DFT results

Li2RaGeTe3Se in Cm was studied in HSE, where its mean atomic volume equals 31.6 A^3/atom.
Sc2S in P4/nmm was studied in PET-MAD-S 1.6 (machine-learned potential), where its mean atomic volume equals 20.5 A^3/atom.
MoSiGe in P3₂12, No. 153 was studied in vdW-DF3-opt1, where its mean atomic volume equals 14.2 A^3/atom.
Mg₂Al₃GaO₈ (magnesium aluminum gallium oxide) in R3̄m, No. 166 was studied in SevenNet-l3i5 (machine-learned potential), where its mean atomic volume equals 10.0 A^3/atom.
Within HSE, LiSr₄TaNb₂O₁₂ in I4/mmm, No. 139 is found to have a mean atomic volume of 13.0 A^3/atom.
BaCaY₄O₈ (barium calcium yttrium oxide) in F4̄3m, No. 216 was studied in SevenNet-0 (machine-learned potential), where its mean atomic volume equals 17.3 A^3/atom.
Within MS2, SrMgZnSb₂O₈ in P3, No. 143 is found to have a mean atomic volume of 17.3 A^3/atom.
Within r²SCAN, Ba2Sr2N2FBr in P2/m is found to have a mean atomic volume of 24.0 A^3/atom.
Hg2Zn8S2Te7Se in C2 was studied in Stillinger-Weber (force field), where its mean atomic volume equals 26.9 A^3/atom.
Within PET-MAD-S 1.6 (machine-learned potential), intermetallic BaTaIr in P4/nmm, No. 129 is found to have a mean atomic volume of 28.7 A^3/atom.
Cd₃Hg₂Se₅ (cadmium mercury selenide) in R3m, No. 160 was studied in PET-OMat-S (machine-learned potential), where its mean atomic volume equals 30.3 A^3/atom.
Within GGA-PBEsol, SiSnBi in Cm, No. 8 is found to have a mean atomic volume of 24.5 A^3/atom.